DFT results

We ran PBEsol ΔSCF on r2SCAN+rVV10 geometries on a Cl atom (bonded to Al, and to Zr of the surface; accepting an H bond from O) of intact adsorbed AlMe2Cl on hydroxylated monoclinic ZrO2(-111), with 4.5 bridging OH per nm² (coverage 0.75 per nm²) (remark: not checked against measurements; partly dissociated, with a bond stretched by over 18%; a bond of the surface opens) and found that its Cl 2p3/2 core-electron binding-energy shift relative to molecular dimethylaluminium chloride in the gas phase, Cl bound to Al is -2.58 eV.
When a Cl atom (bonded to W, and to 2 Mo of the surface) of intact adsorbed WCl5 on half-monolayer (2×1) phase of O in triply coordinated sites on Mo(110) (coverage 0.89 per nm²) is calculated with r2SCAN ΔSCF on r2SCAN+rVV10 geometries (remark: not checked against measurements; partly dissociated, with a bond stretched by over 18%; at best metastable, as a reacted form is lower; may include a change of magnetic state), the ΔBE(Cl 2p3/2) vs. Cl bonded to H in HCl(g) (adsorbate-free surface work function Φ added) is -3.63 eV and the electronic relaxation part of the work-function-corrected chlorine 2p3/2 XPS shift vs. Cl attached to H in HCl vapour (Φ of the adsorbate-free surface added) is -4.26 eV.